Simulation summary

When Bi₂OS₂ in P4/nmm, #129 is calculated with HSE06+D3, the formation energy is -0.7 eV/atom.

When VW₄Ge₃ in I4/mcm, #140 is calculated with DFT-r2SCAN, the magnetic moment is 0.0 μB/atom.

We ran derived from HSE06, and from the study of doping limits (r2SCAN, against HSE06's band edges) on CaGaSnN₃ in Cc, #9 and found that its span between the two doping limits is 0.78 eV.

We ran BEEF-vdW on Rh₂PdGa₄ in P4/mmm, #123 and found that its density is 8.71 g/cm³ and its states at Fermi level is 0.59 per eV per atom.

We ran DFT-r2SCAN on interstitial H in V2Al5Ge in P4/mmm and found that its binding energy of one added H atom is -0.77 eV, its volume that one added H atom takes up is 2.5 Å³ and its change of the cell's net moment with one H atom added is 0.00 μB.

When NaMgAl₂SbTe₃ in Cm, #8 is calculated with r2SCAN+rVV10, the shear modulus is 11 GPa and the Young's modulus is 31 GPa.

When BaRuO₃ in P6₃/mmc, #194 is calculated with DFT-r2SCAN, the mean surface energy of the equilibrium shape is 0.90 J/m², the share of the equilibrium shape on its main form of face is 39 %, the flatness of the equilibrium shape is 1 and the formation energy of a 5 nm particle is -1.929 eV per atom.

When Cs₅C₁₆ in R3̄m, #166 is calculated with r2SCAN+rVV10, the volume is 27 Å³/atom.